* gaseous ZrFCl3⁺, doublet, cation of: trichlorofluorozirconium: ωB97X-D3(BJ) largest Cl–Zr–F bond angle 117 deg